At the r2SCAN+rVV10 level, the AgGaS2 (101) (I-42d)/CdS (100) (F-43m) interface shows an ideal work of separation (W_sep) of 0.651 J/m², a shortest interatomic distance across the interface of 2.39 angstrom and an interface dipole Δ of 0.234 eV.

At the HSE06 + spin-orbit coupling level, the interface of InxGa1−xAs (x = 0.5) with InxGa1−xAs (x = 0.4375) on a (001) In0.25Ga0.75As substrate shows a CBM of the second layer relative to the first layer of -0.00488 eV, a VBM of the first layer relative to the second layer of 0.0204 eV, a theoretical bandgap of the first layer of 0.731 eV and a theoretical bandgap of the second layer of 0.747 eV.

At the r2SCAN+rVV10 with HSE06 band edges level, the SiSe2 (010) (Ibam)/Ga2O3 (100) (C2/m) heterointerface shows a VBM of the film relative to the substrate of 1.40 eV and a CBM of the film relative to the substrate of -0.108 eV.

According to r2SCAN+rVV10, the TiS3 (001) (P2_1/m)/Zn2SnO4 (010) (Imma) [spinel (110)] interface has an ideal work of separation (W_sep) of 0.455 J/m², a shortest interatomic distance across the interface of 2.88 angstrom and an interface dipole Δ of -0.780 eV.

According to r²SCAN, KGdThTe6 [No. 44] has an E_f of -1.24 eV per atom.

According to r2SCAN+rVV10 with HSE06 band edges, the BaB2O4 (11-20) (R3c)/Ga2O3 (100) (C2/m) heterointerface has a VBM of the film relative to the substrate of 0.315 eV and a CBM of the film relative to the substrate of 2.87 eV.

At the r2SCAN+rVV10 with HSE06 band edges level, the ThOS (001) (P4/nmm)/BaTiO3 (100) (P4mm) heterointerface shows a VBM of the film relative to the substrate of -0.0755 eV and a CBM of the film relative to the substrate of -1.51 eV.

At the r2SCAN+rVV10 level, the Mo2N (001) (I4_1/amd)/BN (0001) (P6_3/mmc) interface (remark: this method failed a lab check: work of separation) shows an ideal work of separation (W_sep) of 0.709 J/m².

According to r2SCAN+rVV10, the LiTl (110) (Pm-3m)/NiSi (001) (Pnma) interface, lattice match 2 has an ideal work of separation (W_sep) of 1.80 J/m², a shortest interatomic distance across the interface of 2.47 angstrom and a Φ(film) − Φ(substrate) of -0.956 eV.

According to r²SCAN, Ti3VC4 [No. 65] has a crystal density of 5.14 g/cc, an energy relative to competing phases of 14 meV per atom, a cohesive energy (E_coh) of 7.02 eV per atom and a N(E_F) of 0.29 per eV per atom.

At the r2SCAN+rVV10 level, a film of Au (001) on WC-terminated W2C (110) (ζ-Fe2N type) shows a separation work of 2.87 J/m², a W_ad (capped at 2γ_metal) of 2.79 J/m², an angle of contact of 0 degrees and an interfacial spacing d of 1.61 angstrom.

At the r2SCAN+rVV10 level, Pnma IrSi(010) on P63/m Ba4Ta2O9(10-10), fit 2 shows a shortest interatomic distance across the interface of 1.68 angstrom and an interface dipole Δ of 3.21 eV.

According to r2SCAN+rVV10, the Cu2ZnGeSe4 (103) (I-42m)/K3P (0001) (P6_3/mmc) interface, lattice match 3 has an ideal work of separation (W_sep) of 1.06 J/m², a shortest interatomic distance across the interface of 2.14 angstrom and an interface dipole Δ of 2.37 eV.

At the r2SCAN+rVV10 with HSE06 band edges level, the ScNbO4 (110) (P2/c)/LiAlGe (110) (F-43m) heterointerface shows a VBM of the film relative to the substrate of -4.83 eV and a CBM of the film relative to the substrate of -0.0143 eV.

According to r²SCAN, V/Al2O3 (remark: a learned potential made the glass) has an electrode work function (WF) after interface cleavage of 3.83 eV and a rigid work of separation of 3.11 J/m².

According to r2SCAN+rVV10 with HSE06 band edges, WTe2/In2Se3-oct bilayer (remark: unreliable, as it has next to no gap) has a CBM of the top layer relative to the bottom layer of 1.05 eV.

At the r²SCAN level, SrInGe [No. 129] shows a crystal density of 5.35 g/cc, an energy relative to competing phases of 193 meV per atom, a cohesive energy (E_coh) of 3.10 eV per atom and a N(E_F) of 0.62 per eV per atom.

According to r2SCAN+rVV10 with HSE06 band edges, the Rb2S (110) (Fm-3m)/CuInS2 (110) (I-42d) heterointerface has a VBM of the film relative to the substrate of -0.870 eV and a CBM of the film relative to the substrate of 0.902 eV.

At the r²SCAN level, Fe13Ge3 (111) [No. 221] shows a surface energy per unit area of 2.14 J/m².

At the r2SCAN+rVV10 level, Pm-3m YMg(110) on Fm-3m SrO(100) (remark: this method failed a lab check: work of separation) shows an ideal work of separation (W_sep) of 0.935 J/m².

According to r²SCAN, AlGa/Al2O3 (remark: a learned potential made the glass) has an electrode work function (WF) after interface cleavage of 4.14 eV and a rigid work of separation of 1.40 J/m².

At the r2SCAN+rVV10 level, Co7NiSi16 [No. 225] shows an adhesion energy per unit area on Cu(111) calculated with r2SCAN+rVV10 of 3.15 J/m² and a ratio of work of adhesion to work of cohesion for the interface with Cu(111) (DFT, r2SCAN+rVV10) of 0.85.

At the r2SCAN+rVV10 with HSE06 band edges level, the NaF (100) (Fm-3m)/GaSb (100) (F-43m) heterointerface, lattice match 2 shows a VBM of the film relative to the substrate of -5.83 eV and a CBM of the film relative to the substrate of 2.39 eV.

At the r2SCAN+rVV10 with HSE06 band edges level, the ZnSb2O6 (100) (P4_2/mnm)/SrSi6N8 (100) (Imm2) heterointerface shows a VBM of the film relative to the substrate of -1.76 eV and a CBM of the film relative to the substrate of -3.39 eV.

As measured, Ag on CdS has a Schottky barrier for electrons of 0.56 eV (298 K, vacuum-cleaved surface, photoresponse). According to r2SCAN+rVV10 with HSE06 band edges, Fm-3m Ag(100) on F-43m CdS(100), fit 2 (remark: this method failed a lab check: a barrier's change between two metals on one substrate) has a φ_Bn of 0.506 eV and a φ_Bp of 1.60 eV.

According to r2SCAN+rVV10 with HSE06 band edges, the Ga2AsP (100) (P-4m2) [zincblende (110)]/Ge (100) (Fd-3m) heterointerface, lattice match 4 has a VBM of the film relative to the substrate of -0.700 eV and a CBM of the film relative to the substrate of 0.389 eV.

According to r2SCAN+rVV10 with HSE06 band edges, the PtS (100) (P4_2/mmc)/Ge (111) (Fd-3m) heterointerface has a VBM of the film relative to the substrate of -0.695 eV and a CBM of the film relative to the substrate of 0.200 eV.

At the r2SCAN+rVV10 level, the Na2PtO2 (001) (Immm)/Si (100) (Fd-3m) interface, lattice match 3 shows an ideal work of separation (W_sep) of 1.39 J/m², a shortest interatomic distance across the interface of 1.64 angstrom and an interface dipole Δ of -2.66 eV.

According to r2SCAN+rVV10 with HSE06 band edges, the GeSb2Te4 (0001) (R-3m)/HfO2 (101) (P4_2/nmc) heterointerface has a VBM of the film relative to the substrate of 3.67 eV and a CBM of the film relative to the substrate of -2.40 eV.

According to r2SCAN+rVV10 with HSE06 band edges, I4/mmm In(110) on Fm-3m Li2Te(111) (remark: this method failed a lab check: a barrier's change between two metals on one substrate) has a φ_Bn of 1.78 eV and a φ_Bp of 1.14 eV.

At the r2SCAN+rVV10 level, F-43m GaP(100) on P-43m Cu3NbS4(100), fit 2 shows a shortest interatomic distance across the interface of 2.22 angstrom.

At the r2SCAN+rVV10 level, the BN (0001) (P6_3/mmc)/La2O3 (0001) (P-3m1) interface shows an ideal work of separation (W_sep) of 0.511 J/m², a shortest interatomic distance across the interface of 1.52 angstrom and an interface dipole Δ of 0.725 eV.